Calculated properties

Task: estimate the PBE+D3(BJ) result for In$_{2}$SSe$_{2}$ [Cm, monoclinic].
Answer: cell volume per atom 25 Å³ per atom

Task: estimate the DFT-r2SCAN result for the (010) face of WTiO$_{4}$ (tungsten titanium oxide) [Cmmm, orthorhombic] (13.7 Å thick layer).
Answer: surface energy per unit area 0.9 J/m^2

Task: estimate the r2SCAN+rVV10 result for a two-dimensional structure of SnSb$_{2}$Te$_{4}$ [R$\bar{3}$m, rhombohedral] (thickness 1 layer).
Answer: cleaving energy 0.3 J/m^2

Q: What does DFT-HSE06 give for the (100) face of InAl$_{2}$SbAs$_{2}$ [Imm2, orthorhombic] (6.3 Å thick layer)?
A: The ionization potential is 5.4 eV.

Task: estimate the MACE-MPA-0 (machine-learned potential) result for GaSc$_{2}$InO$_{6}$ (gallium scandium indium oxide) [R3, rhombohedral].
Answer: cell volume per atom 12 Å³ per atom

Task: estimate the SCAN result for the (0001) face of α-quartz silicon(IV) oxide [P3$_{2}$21, trigonal] (16.4 Å thick layer).
Answer: E$_{vac}$ − E$_{CBM}$ 4.3 eV
Experiment gives SiO2 (phase not stated) an electron affinity of 0.9 eV.

Task: estimate the DFT-PBE result for the (100) face of intermetallic PtNi$_{3}$ [C2/m, monoclinic] (4.2 Å thick layer).
Answer: E$_{vac}$ − E$_{F}$ 5.2 eV

Task: estimate the DFT-PBEsol result for the neutral Al vacancy in La$_{2}$FeAlO$_{6}$ (lanthanum iron aluminum oxide) [R$\bar{3}$, rhombohedral] (40 atoms per supercell).
Answer: average nearest-neighbor outward relaxation at the defect site 0.175 Å and greatest distance moved by any host atom 0.249 Å

Task: estimate the DFT-PBEsol result for the (100) surface of FeB-type TiSi [Pnma] (6.5 Å film).
Answer: surface energy per unit area 2.6 J/m^2

Task: estimate the DFT-PBEsol result for the (010) face of Ge$_{3}$Sn [P2$_{1}$/m, monoclinic] (H-passivated thin film, t = 8.2 Å).
Answer: z$_{max}$ − z$_{min}$ of the non-H nuclei in the slab 6.655 Å and d$_{min}$ (non-H atoms only) 2.445 Å

Q: What does DFT (LDA) give for Sb$_{2}$SeTe$_{2}$ [R$\bar{3}$m, rhombohedral]?
A: The cell volume per atom is 29 Å³ per atom.

Task: estimate the rev-vdW-DF2 result for the (11$\bar{2}$0) face of calcium digermanide (CaGe$_{2}$) [P$\bar{3}$m1, trigonal] (6.1 Å thick layer).
Answer: E$_{vac}$ − E$_{F}$ 4.2 eV

Q: What does PBE+D3(BJ) give for the neutral Cu interstitial in Pb$_{2}$SnI$_{6}$ (lead tin iodide) [P$\bar{3}$m1, trigonal] (36 atoms per supercell) (remark: doubtful: the moment doesn't fit the electron count, so bands are partly filled on this k-mesh)?
A: The net spin magnetization integrated over the cell is 0.584 Bohr magnetons and the maximum local spin moment is 0.108 Bohr magnetons.

Q: What does Stillinger-Weber (force field) give for Zn$_{5}$S$_{2}$Se$_{2}$Te [Imm2, orthorhombic]?
A: The lowest optical-branch frequency at the BZ center (negative for an imaginary mode) is 50.68 cm-1.

Q: What does DFT-r2SCAN give for a neutral O vacancy (site 2 of 3) in α-BiB3O6 [C2] (30-atom cell) (remark: doubtful: the result may have an error that comes from the set-up or the analysis)?
A: The average nearest-neighbor outward relaxation at the defect site is -0.086 Å.

Q: What does MACE-MPA-0 (machine-learned potential) give for Ga$_{3}$Sc$_{2}$AlP$_{5}$N [P31m, trigonal] (remark: doubtful: the cell and its end members may not have kept one structure)?
A: The E$_{mix}$ (ref. Ga$_{3}$Sc$_{2}$AlN$_{6}$ and Ga$_{3}$Sc$_{2}$AlP$_{6}$, both P31m) is 137.9 meV atom⁻¹.

Task: estimate the DFT-r2SCAN result for BaCuO2 [Cmcm].
Answer: mean density of states in a window of roughly ±0.4 eV centred on E$_{F}$ 0.178 states/eV per atom

Q: What does DFT-PBEsol give for the TlCsI2 (10-10) surface [No. 164] (13.5 Å thick film) (remark: doubtful: it includes the strain energy of another functional's geometry)?
A: The surface energy per unit area is 0.1 J/m^2.

Q: What does PBE+D3 give for neutral antisite S on the Sb sublattice (3-fold site) in diantimony trisulfide (Sb$_{2}$S$_{3}$) [C2/m, monoclinic] (30 atoms per supercell)?
A: The net spin magnetization integrated over the cell is 1 Bohr magnetons and the maximum local spin moment is 0.300 Bohr magnetons.

Task: estimate the DFT-r2SCAN result for a substitutional Pb impurity at the Al site (site 3 of 3) in ScAlN$_{2}$ (scandium aluminum nitride) [Cm, monoclinic] (1 out of 9).
Answer: a-axis length 10.16 Å, b 3.065 Å, unit-cell edge length c 8.741 Å, mean dopant–neighbour distance over the 6 closest atoms 2.281 Å and change in cell volume per atom 3.488 %

Q: What does DFT-PBE give for the (010) surface of Li2CrO3 [Cc] (12.7 Å film)?
A: The ⟨d$_{NN}$⟩ is 1.858 Å, the z$_{max}$ − z$_{min}$ of the slab's atomic positions is 13.36 Å and the min. internuclear distance is 1.609 Å.

Q: What does SevenNet-l3i5 (machine-learned potential) give for the (010) face of GeSnO$_{4}$ [Cmmm, orthorhombic] (13.1 Å thick layer)?
A: The surface energy per unit area is 0.9 J/m^2.

Task: estimate the DFT-HSE06 result for the (11$\bar{2}$0) face of MgAl$_{2}$N$_{2}$ (magnesium aluminum nitride) [R$\bar{3}$m, rhombohedral] (4.5 Å thick layer).
Answer: E$_{vac}$ − E$_{CBM}$ 3.2 eV

Q: What does DFT-PBE give for SiGe$_{5}$C$_{4}$ [Cm, monoclinic] (remark: doubtful: the cell and its end members may not have kept one structure)?
A: The E$_{mix}$ (ref. Si$_{3}$C$_{2}$ and Ge$_{3}$C$_{2}$, both Cm) is 51.73 meV atom⁻¹.